DFT results

rev-vdW-DF2 gives the HCHO* → HCO* + H* step on the Al-terminated γ-TiAl(110) slab (remark: not checked against measurements) a surface reaction energy ΔE, each adsorbate in its own cell of -0.01 eV.
optB88-vdW//rev-vdW-DF2 gives the reaction Hacac* → acac* + H* on Ru(10-15) (Hacac: acetylacetone (enol), acac: acetylacetonate) (remark: not checked against measurements) a surface reaction energy ΔE, each adsorbate in its own cell of -0.62 eV.
optB88-vdW//rev-vdW-DF2 gives the reaction SiI* → I* + Si* on Si-terminated TiSi(210) (axes b < c < a) (remark: not checked against measurements) a surface reaction energy ΔE, each adsorbate in its own cell of -0.20 eV.
optB88-vdW//rev-vdW-DF2 predicts that Mo(NH3)Br* → Mo(NH2)Br* + H* on the Mo/N-terminated β-Mo2N(001) surface (remark: this method puts whole depositions too far uphill; the program warned about an electronic state) has a surface reaction energy ΔE, each adsorbate in its own cell of -0.99 eV.
ωB97M-V//r²SCAN+rVV10 gives the reaction O-H* + Hf(NMe2)4 → O-Hf(NMe2)3* + HNMe2 (Hf(NMe2)4 = tetrakis(dimethylamido)hafnium) at a full inhibitor layer of trimethoxy(phenyl)silane (bound by SiPh(OMe)3 + H* → SiC8H11O2* + CH4O; 2.5 per nm²), less one molecule per cell, on amorphous HfO2 with 6.7 OH per nm² (1.19 nm² cell) (remark: not checked against measurements; a surface atom is drawn up, over an unknown barrier; one patch of a glass that a learned potential made; the reference layer relaxed to a lower form) a ΔE_r for forming the adsorbed products from the non-interacting reactants of -1.15 eV and a reaction energy to the fully separated products, referenced to the separated reactants of -0.84 eV.
r²SCAN+rVV10 gives the reaction Cl* + H* → HCl(g) (recombinative desorption) at the two atoms of one dimer (Ge-Cl and Ge-H) on otherwise adsorbate-free Ge(001)-(2×1) (2.56 nm² cell) (remark: not checked against measurements) a reaction energy to the separated products of 1.95 eV, a reaction energy ΔE before by-product desorption, products adsorbed of 1.63 eV and a ΔE_des of the gaseous product of 0.32 eV.
optB88-vdW//rev-vdW-DF2 gives the reaction Ir(Me-amd)(CO)2* + H* → Ir(CO)2* + HMe-amd* on Al/Ir-terminated IrAl(110) (HMe-amd: N,N'-dimethylacetamidine, Me-amd: N,N'-dimethylacetamidinate) (remark: this method puts whole depositions too far uphill) a surface reaction energy ΔE, each adsorbate in its own cell of 0.06 eV.
optB88-vdW//rev-vdW-DF2 gives the reaction CH2NH* → CH2* + NH* on Mo/Si-terminated tetragonal MoSi2(110) (remark: not checked against measurements) a surface reaction energy ΔE, each adsorbate in its own cell of -0.57 eV.
rev-vdW-DF2 predicts that the bond scission of adsorbed Si3H8 that gives SiH3SiH2* and SiH3* on the Si-terminated (10-12) surface of TaSi2 (remark: not checked against measurements) has a surface reaction energy ΔE, each adsorbate in its own cell of -1.30 eV.
optB88-vdW//rev-vdW-DF2 gives splitting of Rh(CO)2* into co-products Rh(CO)* and CO* on the (111) face of rhodium (remark: this method puts whole depositions too far uphill) a surface reaction energy ΔE, each adsorbate in its own cell of 0.13 eV.
HSE06-D3(BJ)//r²SCAN+rVV10 gives the reaction N-H* + Ru(EtCp)(NC4H4) → N-Ru(EtCp)* + pyrrole (Ru(EtCp)(NC4H4) = (ethylcyclopentadienyl)(pyrrolyl)ruthenium) on β-Si3N4(0001) with 6.0 OH/nm² and 6.0 NH/nm² (1.50 nm² cell) (remark: not checked against measurements; other bonds change too; the slab has a lower form) a ΔE_r for forming the adsorbed products from the non-interacting reactants of 0.20 eV, a reaction energy to the fully separated products, referenced to the separated reactants of 1.03 eV and a gaseous product desorption energy of 0.83 eV.
rev-vdW-DF2 on r²SCAN+rVV10 geometries gives the reaction Si-O + NH3 → Si-NH2 + H-O of one molecule with one Si-O bond in a-SiO2 (normal density, bond-switching model) (at one 1.63 Å bond picked for a low transition state, with the attacked Si bonded to 4 O, and the leaving O to 2 Si at an angle of 133° to the bond) (remark: the same calculation in r2SCAN+rVV10 missed its lab check on reaction energies; the glass is a bond-switching model) an energy change on reaction, starting from the free gas and the gas-free glass (negative when favoured) of 0.14 eV.
RPBE//rev-vdW-DF2 predicts that adsorbed NH2 + adsorbed O → adsorbed NH + adsorbed OH on Si-terminated C54-TiSi2(111) (remark: not checked against measurements) has a surface reaction energy ΔE, each adsorbate in its own cell of 0.65 eV.
r²SCAN+rVV10//rev-vdW-DF2 predicts that bond cleavage in SiH2Cl2* yielding SiHCl2* and H* on the Ni/Si-terminated (111) facet of NiSi decorated with Si adatoms at 2.6 nm⁻² (1.16 nm² cell) (remark: not checked against measurements) has a surface reaction energy ΔE, each adsorbate in its own cell of -0.83 eV.
RPBE//rev-vdW-DF2 predicts that the reaction CO* → C* + O* on Al/Ni-terminated NiAl(110) precovered with 4.3 CO per nm² (0.94 nm² cell) (remark: not checked against measurements) has a surface reaction energy ΔE, each adsorbate in its own cell of 0.13 eV.
HSE06-D3(BJ)//r²SCAN+rVV10 predicts that the reaction O-[C3H9Si]* + MoCl5 → O-MoCl4* + [C3H9Si]Cl at a full inhibitor layer of (dimethylamino)trimethylsilane (bound by SiMe3(NMe2) + H* → SiC3H9* + C2H7N; 2.5 per nm²) on amorphous Si2N2O surface terminated with 1.7 NH2, 3.4 OH and 3.4 NH groups per nm² (1.18 nm² cell) (remark: not checked against measurements; its edge-sharing tetrahedra may be unusually reactive; one patch of a glass that a learned potential made; the slab has a lower form) has a reaction energy to the fully separated products, referenced to the separated reactants of -0.37 eV.
RPBE//rev-vdW-DF2 gives the reaction BF* → B* + F* on Mo(321) precovered with 23.4 B per nm² (1.11 nm² cell) (remark: not checked against measurements; the surface itself rearranges; the layer rearranges into a lower form than its reference; the layer has a lower arrangement that the search missed) a surface reaction energy ΔE, each adsorbate in its own cell of 0.55 eV.
r²SCAN+rVV10 gives the reaction GeH4(g) + H* → GeH3* + H2(g) (exchange with a surface group; the molecule's Ge atom gives one of its own H atoms to the leaving group, and takes the surface's) at a surface Si atom on H-terminated Si(001)-(2×1) with one subsurface P atom directly below the reaction site (2.36 nm² cell) (remark: not checked against measurements; other bonds change too; the product isn't quite the equation's) a reaction energy with both reactants and products at infinite separation of 1.03 eV, an energy change from separated reactants to products still adsorbed on the surface of 1.01 eV and a ΔE_des of the gaseous product of 0.02 eV.
rev-vdW-DF2 predicts that CCN* dissociation to C2* + N* on the CoSi(100) surface exposing both Co and Si (remark: not checked against measurements) has a surface reaction energy ΔE, each adsorbate in its own cell of 0.49 eV.
r²SCAN+rVV10//rev-vdW-DF2 gives the reaction Ir(cyclo[CCHCHCHCH])* → Ir* + cyclo[CCHCHCHCH]* on Si-terminated IrSi(011) (axes b < a < c) (remark: this method puts whole depositions too far uphill) a surface reaction energy ΔE, each adsorbate in its own cell of 1.21 eV.
optB88-vdW//rev-vdW-DF2 gives the bond scission of adsorbed SiCl2N(CH3)2 that gives N(CH3)2* and SiCl2* on the Si-terminated (111) surface of NiSi2 (remark: not checked against measurements) a surface reaction energy ΔE, each adsorbate in its own cell of 0.18 eV.
RPBE//rev-vdW-DF2 predicts that the reaction CH3CH2CH2* → CH3CH2CH* + H* on Al-terminated θ-CuAl2(001) (remark: not checked against measurements) has a surface reaction energy ΔE, each adsorbate in its own cell of 0.21 eV.
optB88-vdW//rev-vdW-DF2 gives Ta(CH3)4Cl(a) + H(a) → Ta(CH3)3Cl(a) + CH4(a) on Al3Ta(110) (Al-terminated) (remark: this method puts whole depositions too far uphill) a surface reaction energy ΔE, each adsorbate in its own cell of -1.34 eV.
HSE06-D3(BJ)//r²SCAN+rVV10 with a ωB97M-V cluster correction gives the reaction H* + H* → H2(g) (recombinative desorption) at the two atoms of one dimer (Si-H and Ge-H) on H-covered Si0.5Ge0.5(001)-(2×1) under −2.0% epitaxial strain, commensurate with Si (2.36 nm² cell) (remark: not checked against measurements; one random arrangement of the alloy; other bonds change too; the surface rearranged as it relaxed) a reaction energy to the separated products of 1.86 eV, a reaction energy ΔE before by-product desorption, products adsorbed of 1.76 eV and a ΔE_des of the gaseous product of 0.09 eV.